First-principles data

Crystal & Case & Functional & Highest filled level relative to the vacuum (on the atom's side) [eV] & Lowest empty level relative to the vacuum (on the atom's side) [eV] \\
\hline
one Mo atom on free-standing monolayer 1H-MoTe2 with one Mo vacancy & adsorption site, 62-atom periodic sheet & HSE06+rVV10 on r2SCAN+rVV10 geometries & -4.91 & -4.06 \\